{"formula": "Ga3AsSb2(010) surface", "sg": "Imm2, No. 44", "case": "6.4 Å thick layer", "xc": "DFT (PBE)", "mean nearest-neighbour (NN) spacing [Å]": 2.576, "geometric slab thickness excluding atomic radii [Å]": 4.820, "minimum interatomic distance [Å]": 2.513}
{"formula": "strontium monosilicide (SrSi)", "sg": "Cmcm, No. 63", "case": "(100) slab, 7.1 Å thick layer", "xc": "DFT-LDA", "mean nearest-neighbour (NN) spacing [Å]": 2.795, "geometric slab thickness excluding atomic radii [Å]": 4.675, "minimum interatomic distance [Å]": 2.376}
{"formula": "AlGa2In2P5(11-20) surface", "sg": "R3m, No. 160", "case": "4.0 Å thick layer", "xc": "DFT (r2SCAN)", "mean nearest-neighbour (NN) spacing [Å]": 2.345, "geometric slab thickness excluding atomic radii [Å]": 2.738, "minimum interatomic distance [Å]": 2.277}
{"formula": "SnZrSSe3", "sg": "Cm, No. 8", "case": "free-standing 2D crystal, 1 layer thick", "xc": "PBE+D3(BJ)", "mean nearest-neighbour (NN) spacing [Å]": 2.621, "z_max − z_min of the atomic positions [Å]": 3.289, "unit-cell edge length a [Å]": 3.700, "b lattice parameter [Å]": 6.642}
{"formula": "ScLi6Na(10-10) surface", "sg": "R-3m, No. 166", "case": "4.3 Å thick layer", "xc": "DFT (PBEsol)", "mean nearest-neighbour (NN) spacing [Å]": 2.912, "geometric slab thickness excluding atomic radii [Å]": 5.585, "minimum interatomic distance [Å]": 2.754}
{"formula": "NiPdGe2(100) surface", "sg": "Pmn21, No. 31", "case": "7.1 Å thick layer", "xc": "DFT (PBE)", "mean nearest-neighbour (NN) spacing [Å]": 2.395, "geometric slab thickness excluding atomic radii [Å]": 5.260, "minimum interatomic distance [Å]": 2.317}
{"formula": "SnGe2SeTe2(11-20) surface", "sg": "P3m1, No. 156", "case": "4.2 Å thick layer", "xc": "DFT (PBEsol)", "mean nearest-neighbour (NN) spacing [Å]": 2.696, "geometric slab thickness excluding atomic radii [Å]": 2.337, "minimum interatomic distance [Å]": 2.557}
{"formula": "WS2", "sg": "P63/mmc", "case": "sheet, 2 layers", "xc": "PBE+D3(BJ)", "mean nearest-neighbour (NN) spacing [Å]": 2.409, "z_max − z_min of the atomic positions [Å]": 9.241, "mean interlayer distance [Å]": 6.088}
{"formula": "Zn2SrSb2(11-20) surface", "sg": "P-3m1, No. 164", "case": "4.5 Å thick layer", "xc": "DFT (PBEsol)", "mean nearest-neighbour (NN) spacing [Å]": 2.750, "geometric slab thickness excluding atomic radii [Å]": 2.703, "minimum interatomic distance [Å]": 2.622}
{"formula": "lithium bismuthate (LiBiO3)", "sg": "R-3c, No. 167", "case": "(11-20) slab, 5.4 Å thick layer", "xc": "DFT (PBEsol)", "mean nearest-neighbour (NN) spacing [Å]": 1.997, "geometric slab thickness excluding atomic radii [Å]": 4.609, "minimum interatomic distance [Å]": 1.925}
{"formula": "NiPd(100) surface", "sg": "C2/m, No. 12", "case": "4.3 Å thick layer", "xc": "DFT (PBE)", "mean nearest-neighbour (NN) spacing [Å]": 2.523, "geometric slab thickness excluding atomic radii [Å]": 2.319, "minimum interatomic distance [Å]": 2.431}
{"formula": "GaScY2N4(010) surface", "sg": "Cm, No. 8", "case": "4.9 Å thick layer", "xc": "DFT (PBEsol)", "mean nearest-neighbour (NN) spacing [Å]": 2.090, "geometric slab thickness excluding atomic radii [Å]": 3.267, "minimum interatomic distance [Å]": 1.916}
{"formula": "WC-type niobium nitride(11-20) surface", "case": "7.4 Å thick layer", "xc": "DFT (PBE)", "mean nearest-neighbour (NN) spacing [Å]": 2.148, "geometric slab thickness excluding atomic radii [Å]": 5.730, "minimum interatomic distance [Å]": 2.056}
{"formula": "WC-type molybdenum mononitride(11-20) surface", "sg": "P-6m2, No. 187", "case": "12.8 Å thick layer", "xc": "DFT (r2SCAN)", "mean nearest-neighbour (NN) spacing [Å]": 2.139, "geometric slab thickness excluding atomic radii [Å]": 11.32, "minimum interatomic distance [Å]": 2.080}
{"formula": "ordered Mg0.5Zn0.5O(11-20) surface", "sg": "R3m, No. 160", "case": "6.4 Å thick layer", "xc": "DFT-LDA", "mean nearest-neighbour (NN) spacing [Å]": 1.884, "geometric slab thickness excluding atomic radii [Å]": 4.807, "minimum interatomic distance [Å]": 1.834}
{"formula": "platinum disulfide (PtS2)", "sg": "P-3m1, No. 164", "case": "free-standing 2D crystal, 4 layers thick", "xc": "PBE+D3(BJ)", "mean nearest-neighbour (NN) spacing [Å]": 2.393, "z_max − z_min of the atomic positions [Å]": 16.59, "mean interlayer distance [Å]": 4.714}